Simulation summary

| Formula | Method | Remark | Δ_dissH(298 K) [kJ/mol] | Gibbs free energy of reaction at 298 K and 1 bar [kJ/mol] | Gibbs free energy of reaction at 500 K and 1 bar [kJ/mol] | Gibbs free energy of reaction at 700 K and 1 bar [kJ/mol] |
|---|---|---|---|---|---|---|
| gas-phase reaction [B(NEtMe)3]2 → 2 B(NEtMe)3 | ωB97M-V//PBE0-D3(BJ) | not checked against measurements; a species has a lower, rearranged form; the dimer is a loose pair | 31.1 | -21 | -61 | -101 |